Calculated properties

1. LiCaVO4 in Cc: r2SCAN+rVV10 density ρ 3.15 g/cc, decomposition energy ΔEd (compound minus competing phases) 14 meV/atom, energy of cohesion 5.78 eV atom⁻¹
2. tetragonal PdTl₂Cl₄F₂ in I4/mmm: r2SCAN+rVV10 density ρ 5.63 g/cc, decomposition energy ΔEd (compound minus competing phases) 70 meV/atom, energy of cohesion 3.02 eV atom⁻¹
3. rhombohedral InDyS₃ in R32: r2SCAN+rVV10 density ρ 5.26 g/cc, decomposition energy ΔEd (compound minus competing phases) 72 meV/atom
4. monoclinic WBeCl₅ in C2/m: r2SCAN+U+rVV10 density ρ 3.27 g/cc, decomposition energy ΔEd (compound minus competing phases) 34 meV/atom
5. rock-salt niobium carbide in Fm3̄m: r2SCAN density ρ 7.74 g/cc, energy of cohesion 7.66 eV atom⁻¹, electronic DOS g(EF) 0.35 per eV per atom; vs experiment: density 7.82 g/cm³ (cubic, 298 K), cohesive energy 8.145 eV per atom (NaCl-type)
6. tetragonal BePtIrLaSi in P4/nmm: PBE density ρ 10.86 g/cc, energy of cohesion 6.02 eV atom⁻¹, electronic DOS g(EF) 0.66 per eV per atom
7. tetragonal ytterbium nickel borocarbide in I4/mmm: r2SCAN density ρ 8.50 g/cc, decomposition energy ΔEd (compound minus competing phases) -45 meV/atom, energy of cohesion 5.73 eV atom⁻¹, electronic DOS g(EF) 0.45 per eV per atom
8. hexagonal Ag₂Y in P6/mmm: r2SCAN density ρ 7.67 g/cc, energy of cohesion 3.54 eV atom⁻¹, electronic DOS g(EF) 0.65 per eV per atom
9. Ba2La3As4 in P-3m1: r2SCAN density ρ 4.99 g/cc, energy of cohesion 4.61 eV atom⁻¹, electronic DOS g(EF) 0.233 per eV per atom
10. trigonal Mo₃ScLiO₈ in P3m1: r2SCAN+U density ρ 5.52 g/cc; vs experiment: density 5.51 g/cm³ (powder)
11. orthorhombic Nb₂HfZnN₄ in Pnnm: r2SCAN density ρ 9.42 g/cc, energy of cohesion 6.24 eV atom⁻¹
12. monoclinic Mo₂FeCdO₈ in P2: r2SCAN density ρ 5.81 g/cc, decomposition energy ΔEd (compound minus competing phases) 39 meV/atom, energy of cohesion 5.21 eV atom⁻¹
13. orthorhombic BiHgK in Pnma: r2SCAN+rVV10 density ρ 7.80 g/cc, decomposition energy ΔEd (compound minus competing phases) -13 meV/atom, energy of cohesion 1.77 eV atom⁻¹, electronic DOS g(EF) 0.035 per eV per atom
14. cubic GaCoTaLi in F4̄3m: PBE density ρ 10.12 g/cc, decomposition energy ΔEd (compound minus competing phases) 10 meV/atom, energy of cohesion 4.65 eV atom⁻¹
15. monoclinic Tl₂OHCl in P2₁/m: r2SCAN+rVV10 density ρ 7.41 g/cc, decomposition energy ΔEd (compound minus competing phases) 16 meV/atom, energy of cohesion 3.24 eV atom⁻¹
16. rhombohedral NbSCl in R3m: r2SCAN density ρ 4.20 g/cc, decomposition energy ΔEd (compound minus competing phases) 39 meV/atom, energy of cohesion 4.98 eV atom⁻¹
17. orthorhombic MoVCr₂O₈ in Imm2: r2SCAN+U density ρ 5.12 g/cc, decomposition energy ΔEd (compound minus competing phases) 30 meV/atom
18. MnIr3Pt2Cu2 in P4mm: r2SCAN density ρ 17.33 g/cc, decomposition energy ΔEd (compound minus competing phases) 72 meV/atom, energy of cohesion 5.65 eV atom⁻¹, electronic DOS g(EF) 0.64 per eV per atom
19. double perovskite InBa₂SbO₆: r2SCAN density ρ 7.08 g/cc, decomposition energy ΔEd (compound minus competing phases) -73 meV/atom, energy of cohesion 5.02 eV atom⁻¹; vs experiment: InBa2SbO6 (tetragonal): density 7.33 g/cm³
20. tetragonal barium calcium tungstate in I4/m: PBE density ρ 6.52 g/cc, decomposition energy ΔEd (compound minus competing phases) -59 meV/atom, energy of cohesion 6.09 eV atom⁻¹
21. double perovskite NbLuBa₂O₆: r2SCAN density ρ 7.19 g/cc, decomposition energy ΔEd (compound minus competing phases) -85 meV/atom, energy of cohesion 6.60 eV atom⁻¹
22. LaYW2C3 in Cm: r2SCAN density ρ 9.43 g/cc, energy of cohesion 6.97 eV atom⁻¹, electronic DOS g(EF) 0.48 per eV per atom
23. Na2Y2Sb2O in I4/mmm: r2SCAN+rVV10 density ρ 5.07 g/cc, energy of cohesion 4.34 eV atom⁻¹, electronic DOS g(EF) 0.019 per eV per atom
24. cubic Mg₅Sb₂Te₂ in F4̄3m: r2SCAN density ρ 3.60 g/cc, decomposition energy ΔEd (compound minus competing phases) 110 meV/atom, energy of cohesion 2.67 eV atom⁻¹
25. cubic Mo₄TaHf in F4̄3m: PBE density ρ 11.68 g/cc, energy of cohesion 6.71 eV atom⁻¹, electronic DOS g(EF) 0.60 per eV per atom
26. orthorhombic Os₃ReTh₂ in Cmcm: r2SCAN density ρ 17.58 g/cc, energy of cohesion 7.56 eV atom⁻¹, electronic DOS g(EF) 0.685 per eV per atom
27. V3Mn in Pm-3n: PBE density ρ 6.78 g/cc, decomposition energy ΔEd (compound minus competing phases) 30 meV/atom, energy of cohesion 5.13 eV atom⁻¹, electronic DOS g(EF) 1.00 per eV per atom
28. SrZn2P2 in I4/mmm: r2SCAN density ρ 4.65 g/cc, decomposition energy ΔEd (compound minus competing phases) 86 meV/atom, energy of cohesion 3.05 eV atom⁻¹
29. tetragonal FeMn₃Te₄ in I4̄2m: r2SCAN+rVV10 density ρ 5.05 g/cc, decomposition energy ΔEd (compound minus competing phases) 70 meV/atom, energy of cohesion 3.54 eV atom⁻¹
30. cubic Co₄ScLi in F4̄3m: r2SCAN density ρ 6.11 g/cc, energy of cohesion 4.17 eV atom⁻¹, electronic DOS g(EF) 0.664 per eV per atom
31. triclinic Cr₂Fe₃O₆ in P1̄: r2SCAN+U density ρ 5.34 g/cc, decomposition energy ΔEd (compound minus competing phases) 99 meV/atom
32. NdOs2Si2 in I4/mmm: r2SCAN density ρ 11.10 g/cc, decomposition energy ΔEd (compound minus competing phases) -102 meV/atom, electronic DOS g(EF) 0.47 per eV per atom